First-principles data

compound	theory	remark	result
Fm-3m Al(110) on Fd-3m LaRh2(110), fit 2	r²SCAN+rVV10	-	work of separation 3.99 J/m²; shortest distance across 2.36 Å; contact potential 0.335 eV
Al<sub>4</sub>CO<sub>4</sub>(010) (Cmc2<sub>1</sub>) on a CuI(100) (F-43m) substrate	r²SCAN+rVV10	-	work of separation 0.488 J/m²; shortest distance across 1.94 Å; interface dipole -1.03 eV
Al(110) (Fm-3m) on a LaOS(110) (Cmce) substrate, lattice match 2	r²SCAN+rVV10	this method failed a lab check: work of separation	work of separation 1.15 J/m²
LaAlO<sub>3</sub>(11-20) (R-3c) on a CaMoO<sub>4</sub>(001) (I4<sub>1</sub>/a) substrate, lattice match 2	r²SCAN+rVV10	-	work of separation 0.973 J/m²; shortest distance across 1.92 Å; interface dipole 0.268 eV
Pmmn CuTe(001) on P21/c As2Se3(010)	r²SCAN+rVV10	this method failed a lab check: work of separation	work of separation 0.268 J/m²
YNiBi(110) (F-43m) on a ZnSnSb<sub>2</sub>(110) (I-42d) substrate	r²SCAN+rVV10	-	work of separation 1.80 J/m²; shortest distance across 2.57 Å; interface dipole -0.599 eV
TaN(10-11) (P-62m) on a Cd<sub>2</sub>GeAs<sub>4</sub>(001) (Pnma) substrate	r²SCAN+rVV10	this method failed a lab check: work of separation	work of separation 1.38 J/m²
Ni<sub>3</sub>B(011) (Pnma) on a HfMo<sub>2</sub>(110) (Fd-3m) substrate	r²SCAN+rVV10	-	work of separation 5.93 J/m²; shortest distance across 2.14 Å; contact potential 0.665 eV
Hf(0001) (P6<sub>3</sub>/mmc) on a La<sub>2</sub>O<sub>2</sub>S(0001) (P-3m1) substrate, lattice match 2	r²SCAN+rVV10	this method failed a lab check: work of separation	work of separation 1.99 J/m²
AgCl(110) (Fm-3m) on a CuGaS<sub>2</sub>(101) (I-42d) substrate, lattice match 2	r²SCAN+rVV10	-	work of separation 0.811 J/m²; shortest distance across 2.23 Å; interface dipole -0.510 eV
KAgO(110) (I4/mmm) on a TiO<sub>2</sub>(101) (I4<sub>1</sub>/amd) substrate	r²SCAN+rVV10	-	work of separation 1.02 J/m²; shortest distance across 2.05 Å; interface dipole -4.16 eV
Pt<sub>2</sub>Si(112) (I4/mmm) on a Co<sub>2</sub>FeSi(110) (Fm-3m) substrate	r²SCAN+rVV10	-	work of separation 3.96 J/m²; shortest distance across 2.42 Å; contact potential 0.438 eV
P-4m2 InGaSb2(100) [zincblende (110)] on R-3 ScCl3(0001)	r²SCAN+rVV10	-	work of separation 0.156 J/m²; shortest distance across 3.66 Å; interface dipole 0.0335 eV
ScAl<sub>3</sub>(100) (Pm-3m) on a LaZn(110) (Pm-3m) substrate	r²SCAN+rVV10	-	work of separation 2.25 J/m²; shortest distance across 2.59 Å; contact potential 1.22 eV
Bi<sub>3</sub>Se<sub>4</sub>(0001) (R-3m) on a NiSi(111) (Pnma) substrate	r²SCAN+rVV10	-	work of separation 1.48 J/m²; shortest distance across 2.29 Å; contact potential 0.158 eV
TiN(100) (Fm-3m) on a BaCu<sub>2</sub>O<sub>2</sub>(101) (I4<sub>1</sub>/amd) substrate, lattice match 2	r²SCAN+rVV10	this method failed a lab check: work of separation	work of separation 1.18 J/m²
Pd<sub>16</sub>S<sub>7</sub>(110) (I-43m) on a HoMg(110) (Pm-3m) substrate	r²SCAN+rVV10	-	work of separation 3.82 J/m²; shortest distance across 2.52 Å; contact potential 1.20 eV
Zr<sub>3</sub>O(0001) (R-3c) on a Bi<sub>2</sub>Te<sub>3</sub>(0001) (R-3m) substrate	r²SCAN+rVV10	this method failed a lab check: work of separation	work of separation 2.31 J/m²
Ag(111) (Fm-3m) on a Sr(0001) (P6<sub>3</sub>/mmc) substrate	r²SCAN+rVV10	-	work of separation 1.64 J/m²; shortest distance across 2.96 Å; contact potential 1.71 eV
Im-3m Nb(110) on R-3m Sb(0001)	r²SCAN+rVV10	-	work of separation 2.34 J/m²; shortest distance across 2.73 Å; contact potential 0.348 eV
CoPt(001) (P4/mmm) on a Ga<sub>2</sub>O<sub>3</sub>(100) (C2/m) substrate	r²SCAN+rVV10	this method failed a lab check: work of separation	work of separation 1.26 J/m²
HgIn(01-12) (R-3m) on a Rb<sub>2</sub>S(111) (Fm-3m) substrate	r²SCAN+rVV10	this method failed a lab check: work of separation	work of separation 0.447 J/m²
P6/mmm AlB2(0001) on Cmcm Zr3AlN(010)	r²SCAN+rVV10	-	work of separation 4.62 J/m²; shortest distance across 2.25 Å; contact potential 2.04 eV
GeS(100) (Pnma) on a PbZrO<sub>3</sub>(011) (Pbam) substrate	r²SCAN+rVV10	-	work of separation 0.432 J/m²; shortest distance across 1.74 Å; interface dipole -0.143 eV
KSmS<sub>2</sub>(0001) (R-3m) on a La<sub>2</sub>O<sub>3</sub>(0001) (P-3m1) substrate	r²SCAN+rVV10	-	work of separation 0.304 J/m²; shortest distance across 2.90 Å; interface dipole -1.08 eV
HfS<sub>3</sub>(001) (P2<sub>1</sub>/m) on an AlNbO<sub>4</sub>(001) (C2/m) substrate	r²SCAN+rVV10	-	work of separation 0.313 J/m²; shortest distance across 3.10 Å; interface dipole -0.189 eV
LaCuO<sub>3</sub>(11-20) (R-3c) on a CoSi(110) (P2<sub>1</sub>3) substrate	r²SCAN+rVV10	-	work of separation 3.52 J/m²; shortest distance across 1.63 Å; contact potential 0.994 eV
P63/mmc Zr(0001) on P63/mmc Hf3Al3C5(0001)	r²SCAN+rVV10	-	work of separation 4.14 J/m²; shortest distance across 2.95 Å; contact potential 1.09 eV
Ag(111) on TaN-ended Ta2N(10−11) (ε-Fe2N structure)	r²SCAN+rVV10	-	work of separation 1.93 J/m²; work of adhesion (at most twice the metal's surface energy) 1.93 J/m²; contact angle 55.9 degrees; spacing 2.18 Å
Im-3m Li(100) on Pm-3n Nb3Sn(100), fit 4	r²SCAN+rVV10	-	work of separation 1.83 J/m²; shortest distance across 2.76 Å; contact potential -1.19 eV
P213 RhSi(110) on F-43m InP(110)	r²SCAN+rVV10	this method failed a lab check: work of separation	work of separation 1.41 J/m²
TiCoSb(110) (F-43m) on a ScTaO<sub>4</sub>(110) (P2/c) substrate	r²SCAN+rVV10	-	work of separation 1.23 J/m²; shortest distance across 1.91 Å; interface dipole 0.294 eV